r2SCAN gives Al8ZnPt5Ni5Hf [I-4] a density ρ of 10.57 g/cm3, a decomposition energy (negative if stable) of 76 meV/atom, an atomisation energy per atom of 5.21 eV/atom and a DOS at E_F of 0.39 per eV per atom.
r2SCAN predicts that Ti2Mo2Ru [I4/mmm] has a density ρ of 8.52 g/cm3, a decomposition energy (negative if stable) of -28 meV/atom, an atomisation energy per atom of 5.84 eV/atom and a DOS at E_F of 0.44 per eV per atom.
r2SCAN gives CuSbSe [Imm2] a density ρ of 5.81 g/cm3, an atomisation energy per atom of 3.02 eV/atom and a DOS at E_F of 0.503 per eV per atom.
r2SCAN gives Sc2MoSi2 [P4/mbm] a density ρ of 4.68 g/cm3, a decomposition energy (negative if stable) of 71 meV/atom, an atomisation energy per atom of 5.29 eV/atom and a DOS at E_F of 0.51 per eV per atom.
HSE06 predicts that Mg8Si7PoF48 [R-3] has a density ρ of 3.19 g/cm3 and a decomposition energy (negative if stable) of 17 meV/atom.
r2SCAN gives Nb4MoGe5Sb5 [P4/nmm] a density ρ of 8.40 g/cm3, a decomposition energy (negative if stable) of 25 meV/atom, an atomisation energy per atom of 4.52 eV/atom and a DOS at E_F of 0.26 per eV per atom.
r2SCAN predicts that Ag2BiCu4O8 [P2/m] has a density ρ of 6.95 g/cm3, a decomposition energy (negative if stable) of 91 meV/atom, an atomisation energy per atom of 3.71 eV/atom and a DOS at E_F of 0.13 per eV per atom.
r2SCAN gives Au3CuY3CaSi4 [C2/m] a density ρ of 7.27 g/cm3, a decomposition energy (negative if stable) of 16 meV/atom, an atomisation energy per atom of 4.76 eV/atom and a DOS at E_F of 0.24 per eV per atom.
r2SCAN predicts that Nb10HfCrTe16 [Pm] has a density ρ of 7.05 g/cm3, a decomposition energy (negative if stable) of 42 meV/atom, an atomisation energy per atom of 4.50 eV/atom and a DOS at E_F of 0.38 per eV per atom.
r2SCAN+rVV10 gives Bi16TcBa39O16 [I4/mmm] a density ρ of 6.22 g/cm3, a decomposition energy (negative if stable) of 84 meV/atom, an atomisation energy per atom of 4.36 eV/atom and a DOS at E_F of 0.00 per eV per atom.
r2SCAN gives Al17P18H3 [R3m] a density ρ of 2.26 g/cm3 and an atomisation energy per atom of 4.04 eV/atom.
r2SCAN gives Hf4Al2N3 [P-3m1] a density ρ of 10.49 g/cm3, a decomposition energy (negative if stable) of 138 meV/atom, an atomisation energy per atom of 6.53 eV/atom and a DOS at E_F of 0.34 per eV per atom.
r2SCAN+rVV10 gives CaY2HfSe6 [C2/m] a density ρ of 5.16 g/cm3, a decomposition energy (negative if stable) of 21 meV/atom and an atomisation energy per atom of 5.39 eV/atom.
r2SCAN gives Ni6IrCu [Fm-3m] a density ρ of 11.24 g/cm3, a decomposition energy (negative if stable) of 22 meV/atom, an atomisation energy per atom of 4.85 eV/atom and a DOS at E_F of 1.04 per eV per atom.
r2SCAN+rVV10 predicts that ordered Ba0.75Sr0.25O2 [R-3] has a density ρ of 4.89 g/cm3, a decomposition energy (negative if stable) of 176 meV/atom and an atomisation energy per atom of 4.61 eV/atom.
r2SCAN gives VRh4Zn4Ga [Amm2] a density ρ of 9.78 g/cm3, a decomposition energy (negative if stable) of 81 meV/atom, an atomisation energy per atom of 3.97 eV/atom and a DOS at E_F of 0.49 per eV per atom.